Computed values

According to r2SCAN+rVV10, epitaxial V strained to the in-plane lattice of Cu(100) has a biaxial misfit strain (positive if stretched) (against its own bcc (100)) of -15.4 % and a biaxial misfit strain (positive if stretched) (against fcc (100) at the same volume per atom) of -5.0 %.
According to ωB97M-V/SMD//B3LYP-D4, the aqueous cleavage of the Si-H bond of SiH-H on an edge of a ten-atom cage cut from silicon and capped with H, as on a (100) face (a cluster model of silicon) by HF2⁻ (3 further explicit waters, etchant at 1 mol/L, associative path) (remark: this method missed its lab check) has a Gibbs energy of the reactant complex relative to the separated reactants (25 °C) of 30.1 kJ/mol, a Gibbs energy of the intermediate relative to the separated reactants (adduct, 25 °C) of 53.8 kJ/mol, a Gibbs energy of the second transition state relative to the separated reactants (Si-H breaks and H transfer, 25 °C) of 81.4 kJ/mol and a Gibbs energy of the product complex relative to the separated reactants (25 °C) of -49.2 kJ/mol.
According to RPBE//rev-vdW-DF2, the reaction Rh(C2H4)2(acac)(g) + 43/4 O2(g) → Rh(s) + 7 CO2(g) + 2 CO(g) + 15/2 H2O(g) (acac: acetylacetonate) (remark: this method missed its lab check, putting depositions too far uphill) has an electronic reaction energy of -42.46 eV, a reaction free energy with each gas at 1 bar (200 °C) of -45.47 eV, a reaction free energy with each gas at 1 bar (300 °C) of -46.12 eV and a reaction free energy with each gas at 1 bar (400 °C) of -46.76 eV.
At the RPBE//rev-vdW-DF2 level, CH$_3$N(CH$_2$)CH$_3$(ads) → CH$_3$N(CH)CH$_3$(ads) + H(ads) on the W(110) surface shows an activation barrier from the adsorbed reactant of 0.56 eV.
At the ωB97M-V//r2SCAN+rVV10 level, the reaction Ru(tmm)(CO)3 → Ru(tmm)(CO)2* + CO (Ru(tmm)(CO)3 = tricarbonyl(trimethylenemethane)ruthenium) at a full inhibitor layer of (dimethylamino)trimethylsilane (bound by SiMe3(NMe2) + H* → SiC3H9* + C2H7N; 3.9 per nm²) on amorphous Ta$_2$O$_5$ film surface with an areal OH density of 4.7/nm² (1.27 nm² cell) (remark: not checked against measurements; from a constrained structure, not a true saddle; one patch of a glass that a learned potential made; the slab has a lower form) shows a transition-state energy (relative to the separated reactants) of 5.10 eV, an activation barrier (from the adsorbed state) of 5.72 eV and a shift of the transition-state energy by the inhibitor (inhibited less uninhibited surface, each at its best site) of 4.46 eV.
At the PBEsol level, LaZn$_4$ in Cmcm (r2SCAN structure, axes c < a < b) shows a mean Fermi velocity of 4.62 ×10⁵ m/s.
At the HSE06 level, Zn-Si co-doped wurtzite AlN with 16.7% Zn and 16.7% Si on the cation sites (stress-free, one quasi-random Al32Zn8Si8N48 cell, single domain) (remark: not checked against measurements) shows an elastic constant C11 of 385 GPa, an elastic constant C12 of 136 GPa, an elastic constant C13 of 107 GPa, an elastic constant C33 of 383 GPa and an elastic constant C44 of 111 GPa.
According to optB88-vdW//r2SCAN+rVV10, the reaction Ru(EtCp)2 → C14H17Ru* + H* (by C-H scission; Ru(EtCp)2 = bis(ethylcyclopentadienyl)ruthenium) on bare Cu(111) (0.88 nm² cell) (remark: not checked against measurements) has a reaction energy (from the separated reactants to the adsorbed products) of -0.62 eV.
According to HSE06, S-substitutional Si in freestanding ML 1T-HfS$_2$ (remark: not checked against measurements) has a formation energy when neutral (from diamond-structure Si and α-S) of 5.26 eV.
At the RPBE//rev-vdW-DF2 level, COH(ads) → OH(ads) + C(ads) on Ni(111) (remark: not checked against measurements) shows a reaction energy (each species adsorbed separately) of 0.69 eV.
According to scalar-relativistic PBE0, an isolated pair of neutral Kr and Au atoms (lowest electronic state found, head-on collision, by centre-of-mass energy) (remark: not checked against measurements) has a distance of closest approach (at 1000 eV) of 0.707 Å and a distance of closest approach (at 3000 eV) of 0.517 Å.
At the B3LYP-D4/C-PCM level, the intermediate in the aqueous cleavage of the Si-N bond of Si(NH2)-NH at a corner of the cage Si4(NH)6, whose other corners bear H (a cluster model of silicon nitride) by water (helped by H3PO4) (3 further explicit waters, etchant at 1 mol/L, associative path; at this point: adduct) shows a Si-N distance (bond to the leaving group) of 2.002 Å, a Si-O distance (new bond) of 1.918 Å and an angle between the new bond and the bond to the leaving group of 177 degrees.
At the r2SCAN+rVV10 level, epitaxial Co strained to the in-plane lattice of V(100) (remark: this method missed its lab check on wetting; the slab's magnetism may be an artefact) shows a binding energy per atom of the first monolayer against free atoms (positive if bound) of 5.08 eV and an energy per atom to bury the first monolayer under the substrate's top layer of -0.07 eV.
According to RPA on r2SCAN's orbitals, Na_i in amorphous MgSiO$_3$ (charge +1, mean over cells) (remark: not checked against measurements; a learned potential made the glass; from 1 of 2 cells) has a change from r2SCAN in the barrier to migrate 10 Å from its lowest site of -0.04 eV.
According to LAK ΔSCF on r2SCAN geometries, an N atom (bonded to 5 Ti at 2.12 to 2.27 Å and 1 Zr at 2.27 Å; in the electrode's outer plane) in a stack of monoclinic ZrO2(010) between TiN(001) electrodes (remark: atoms' shifts narrowly missed their lab check; one small model of the interface; the stack has a lower, rebuilt form; the stack's own moments are left out) has a core-level N 1s binding energy (from the Fermi level, calibrated to one measured line) of 396.92 eV and a core-level N 1s binding-energy shift (relative to the mean line inside the electrode) of -0.04 eV.
According to transition-state theory on optB88-vdW//r2SCAN+rVV10, the reaction [C2H5O]* + Hf(NMe2)4 → NMe2* + [C2H5O]Hf(NMe2)3 (Hf(NMe2)4 = tetrakis(dimethylamido)hafnium) at a full inhibitor layer of ethanol (bound by EtOH + OH* → C2H5O* + H2O; 3.4 per nm²), less one molecule per cell, on amorphous MoO3 with 4.1 OH per nm² (a model of molybdenum's native oxide) (1.46 nm² cell, gas at 10 Pa) (remark: not checked against measurements; a higher saddle may lie on the way; a structure isn't fully relaxed; from a constrained structure, not a true saddle; one patch of a glass that a learned potential made; with estimated vibrations) has a log10 of the rate constant of the reaction from the adsorbed state in s⁻¹ (250 °C) of 8.6.
According to CCSD(T)//ωB97X-D3(BJ), the gas-phase ion-pair formation e⁻ + GeH2(iPr) → GeH(iPr)⁺ + H⁻ + e⁻ (remark: not checked against measurements) has a thermochemical threshold energy at 0 K of 9.75 eV.
According to ωB97M-V/SMD//B3LYP-D4, the aqueous cleavage of the Si-Ge bond of SiH(GeH3)2-GeH3 (a cluster model of SiGe) by HF (3 further explicit waters, etchant at 1 mol/L, associative path) (remark: this method missed its lab check) has an electronic energy of the reactant complex relative to the separated reactants of -23.4 kJ/mol, an electronic energy of the first transition state relative to the separated reactants (Si-F forms and 2 H transfers) of 31.4 kJ/mol, an electronic energy of the first intermediate relative to the separated reactants (adduct) of 29.6 kJ/mol, an electronic energy of the second transition state relative to the separated reactants (Si-Ge breaks and H transfer) of 58.7 kJ/mol, an electronic energy of the second intermediate relative to the separated reactants (with the bond broken and a new group on the center) of 52.2 kJ/mol and an electronic energy of the third transition state relative to the separated reactants (H transfer) of 54.6 kJ/mol.
According to rev-vdW-DF2, the reaction Mo(OH)Cl4* → MoOCl4* + H* on Si-terminated hexagonal MoSi2(10-11) (remark: this method puts whole depositions too far uphill; the surface itself rearranges) has a reaction energy (each species adsorbed separately) of -0.45 eV.
At the HSE06 level, interstitial H next to interstitial O in bixbyite In2O3 in Ia-3 (in its lowest form at each charge) (remark: the pair may not be bound; the supercell may bias an open shell's anisotropy; not checked against measurements) shows a transition level above the valence band top at a hydrostatic volume change of -1.5% (+2/+1) of 0.534 eV, a transition level above the valence band top at a hydrostatic volume change of +1.5% (+2/+1) of 0.613 eV, a transition level above the valence band top at -2% biaxial strain in the (001) plane in the most favourable orientation (+2/+1) of 0.419 eV, a transition level above the valence band top at +2% biaxial strain in the (001) plane in the most favourable orientation (+2/+1) of 0.583 eV, a transition level above the valence band top at -1% strain under uniaxial stress along [110] in the most favourable orientation (+2/+1) of 0.575 eV and a transition level above the valence band top at +1% strain under uniaxial stress along [110] in the most favourable orientation (+2/+1) of 0.603 eV.
At the HISS level, a-In-Ga-Zn-O (In:Ga:Zn = 3:2:1) containing an H_i defect (mean over samples) (remark: a learned potential made the glass; not checked against measurements) shows a transition level below conduction band (+1/-1, between each charge's most stable site, counting only the hydride at -1) of -0.61 eV.
At the HSE06 on r2SCAN geometries level, an In atom (neighbours O at 2.06, 2.13, 2.18, 2.19, 2.26 and 2.46 Å; nearest metal Zn at 2.97 Å; 5.59 Å from the defect) at an O vacancy (charge +1; the missing O was bonded to 2 In and 1 Ga; nearest metals In at 1.9 Å, In at 2.0 Å, Ga at 2.1 Å, Ga at 2.9 Å and In at 3.5 Å) in low-density a-InGaZnO$_4$ (ρ = 5.24 g/cm³) (remark: not checked against measurements; a learned potential made the glass; this method's Ga and In couplings were 30 to 70% too small in two measured radicals; the isotropic part lacks core polarization; this form is never the stable one in HSE06) shows an isotropic ¹¹⁵In hyperfine coupling of 87.0 MHz, a principal ¹¹⁵In hyperfine value (smallest in size) of 84.0 MHz, a principal ¹¹⁵In hyperfine value (middle in size) of 84.0 MHz and a principal ¹¹⁵In hyperfine value (largest in size) of 94.0 MHz.
According to r2SCAN, the Si vacancy at the Frank partial of interstitial type in Si in Fd-3m (Burgers vector 1/3⟨111⟩, line along ⟨110⟩, fault plane (111), core structure: 5/7 ring, with every atom fourfold, one defect per 15.4 Å of line) (remark: not checked against measurements) has a transition level above the bulk valence band (+1/0, at the core) of 0.19 eV, a transition level above the bulk valence band (+1/0, in the bulk) of 0.03 eV, a transition level above the bulk valence band (0/-1, in the bulk) of 0.56 eV and a transition level above the bulk valence band (-1/-2, in the bulk) of 0.70 eV.
According to r2SCAN+rVV10, the reaction N-H* + MoCl5 → N-MoCl4* + HCl (first ligand exchange) on beta-Si$_3$N$_4$ (0001) surface, 6.0 NH$_2$/nm² + 6.0 NH/nm² (1.50 nm² cell) (remark: not checked against measurements; includes a rearrangement after desorption; other bonds change too) has a desorption energy of the gaseous product of -0.70 eV.